{"formula": "oxygen interstitial (O_i) in amorphous In-Ga oxide with In:Ga = 2:1", "case": "at a site where it rests at charge 0 as a peroxide ion, with O bonded to Ga at 2.03 Å, In at 2.17 Å, In at 2.58 Å, and O bonded to Ga at 2.13 Å, In at 2.23 Å", "xc": "HSE06", "remark": "a learned potential made the glass; not checked against measurements, and a related check on crystals missed; the RPA puts such levels lower in energy; one site in one model", "Ec − ε(0/2-) [eV]": 0.46}
{"formula": "free-standing (010) slab of polar orthorhombic (Pca21) HfO₂ with 8 cation layers", "case": "bulk P ∥ c, clean slab", "xc": "r2SCAN+rVV10", "remark": "not checked against measurements; the k-mesh can miss a band edge", "E_vac − E_VBM averaged over both surfaces [eV]": 7.44, "electron affinity E_vac − EC (avg. of both sides) [eV]": 3.13, "theoretical band-gap energy (counting any surface states) [eV]": 4.31}
{"formula": "interstitially incorporated Cu in amorphous SiO₂", "case": "charge state 0, averaged over cells", "xc": "DD-PBE0 on r2SCAN geometries", "remark": "not checked against measurements; a learned potential made the glass", "energy barrier to migrate 10 Å from the most stable site [eV]": 0.55}
{"formula": "gas-phase reaction Ru(EtCp)Et(CO)2 → Ru(EtCp)Et(CO) + CO", "xc": "PBE0-D3(BJ)", "remark": "this method missed its lab check", "bond-breaking enthalpy at 298 K [kJ mol⁻¹]": 159.1, "ΔS of reaction at T = 298 K and p = 1 bar [J/(mol K)]": 149}
{"formula": "amorphous Si3N4 with 4.3 NH2 and 4.3 NH per nm², carrying the product of Ru(dmbd)(CO)3 → Ru(dmbd)(CO)2* + CO", "case": "reaction Ru(dmbd)(CO)2* + H2 → Ru(dmbd)(CO)2(H2) (which leaves the surface), 1.16 nm² cell", "xc": "r2SCAN+rVV10", "remark": "one patch of a glass that a learned potential made; the slab has a lower form", "dTS(Ru–H) of the bond formed in the reaction [Å]": 2.25, "dTS(Ru–N) of the bond cleaved in the reaction [Å]": 3.33, "lower limit of the transition-state imaginary frequency [cm^-1]": 140, "ZPE correction to the transition-state energy, relative to the separated reactants [eV]": 0.03}
{"formula": "vapor-phase InF(OH) splitting into neutral InF and OH fragments", "xc": "r2SCAN-D4//ωB97X-D3(BJ)", "remark": "not checked against measurements", "0 K bond dissociation energy [eV]": 1.63}
{"formula": "the gas-phase dissociation RuO2H → RuO2 + H", "xc": "ωB97M-V//ωB97X-D3(BJ)", "remark": "not checked against measurements", "0 K bond dissociation energy [eV]": 2.44}
{"formula": "[Bi(NH₃)₂(OH)(H₂O)₃]²⁺ in aqueous solution", "case": "roughly octahedral, singlet", "xc": "ωB97M-V/SMD//B3LYP-D4 with no outer waters", "lowest Wiberg bond order from Bi to ammonia": 0.45, "highest Wiberg bond order from Bi to ammonia": 0.47, "Wiberg index W_Bi–OH": 0.66, "minimum Bi–water Wiberg bond order": 0.12, "WBI_max(Bi–OH₂)": 0.17}
{"formula": "NH₂ adspecies on the Si termination of TaSi₂(10-12)", "xc": "RPBE//rev-vdW-DF2", "remark": "the same calculation in rev-vdW-DF2 missed its lab check", "ΔEf [NH₃(g)/H₂(g) reference] [eV]": -0.74}
{"formula": "gas-phase reaction HfCp2Cl2 + SiH(OSiH3)3 → Hf(Si(OSiH3)3)CpCl2 + CpH", "case": "second reactant: a molecular model of a hydride; surface modeled: silica", "xc": "PBE0-D3(BJ)//ωB97X-D3(BJ)", "remark": "not checked against measurements", "298 K reaction enthalpy [kJ mol⁻¹]": 166.5}
{"formula": "gas-phase dissociative electron attachment e⁻ + SiEt(OMe) → SiEt⁻ + OCH3", "xc": "PBE0-D3(BJ)//ωB97X-D3(BJ)", "remark": "not checked against measurements", "thermodynamic energy threshold E_thr at 0 K [eV]": 3.48}
{"formula": "gas-phase ligand exchange Pt(MeCp)(CH3)3 + AlCl3 → Pt(MeCp)(CH3)2Cl + Al(CH3)Cl2", "xc": "ωB97M-V//ωB97X-D3(BJ)", "remark": "not checked against measurements", "298 K reaction enthalpy [kJ mol⁻¹]": 62.8, "reaction free energy ΔG at 100 °C and 1 bar [kJ mol⁻¹]": 58.7, "reaction free energy ΔG at 200 °C and 1 bar [kJ mol⁻¹]": 57.5, "reaction free energy ΔG at 300 °C and 1 bar [kJ mol⁻¹]": 56.3, "reaction free energy ΔG at 400 °C and 1 bar [kJ mol⁻¹]": 55.0}
{"formula": "gas-phase fragmentation of HfClBr₂⁺ to Br⁺ and neutral HfClBr", "xc": "ωB97M-V//ωB97X-D3(BJ)", "remark": "not checked against measurements; spin-contaminated", "D(0 K) [eV]": 8.31}
{"formula": "wurtzite AlN co-doped with In (16.7% of cation sites) and Gd (16.7% of cation sites)", "case": "fully relaxed, single Al₃₂In₈Gd₈N₄₈ SQS, single domain", "xc": "r2SCAN", "remark": "the same calculation in r2SCAN+rVV10 missed its lab check", "piezoelectric modulus d33 [pm/V]": 8.1, "piezoelectric modulus d31 [pm/V]": -3.6, "piezoelectric modulus d15 [pm/V]": -5.0, "piezoelectric strain coefficient d33,f of a laterally clamped film, along c [pm/V]": 5.23}
{"formula": "amorphous form of InGaZnO₄", "case": "O atom (of a hydroxyl; neighbours Ga at 1.86 Å (which has 5 O), In at 2.14 Å (5 O); H at 0.982 Å; 0.98 Å from the defect) at interstitial H (charge -1; as a hydroxyl; nearest metals Ga at 2.3 Å, In at 2.8 Å, In at 2.9 Å, In at 3.2 Å and In at 3.3 Å)", "xc": "LAK ΔSCF on r2SCAN geometries", "remark": "a learned potential made the glass; it may ionize in a larger cell; metals trap two of the electrons, and in HSE06 such forms are almost never as stable as charge +1; without the cell's charged background, about 0.2 eV higher per unit of positive charge", "XPS chemical shift ΔEb of the O 1s level relative to its mean in the defect-free film [eV]": 1.47}
{"formula": "gaseous ScCl2(NHMe)⁺", "case": "doublet, cation of: dichloro(methylamido)scandium", "xc": "ωB97X-D3(BJ)", "Hirshfeld charge q(Sc) [e]": 0.88, "Hirshfeld charge q(Cl) per atom [e]": -0.14, "Hirshfeld charge on the methylamido ligand [e]": 0.41, "Hirshfeld atomic spin population of scandium": 0.05, "Hirshfeld ρs per Cl atom": 0.00, "Hirshfeld spin population on the methylamido ligand": 0.95}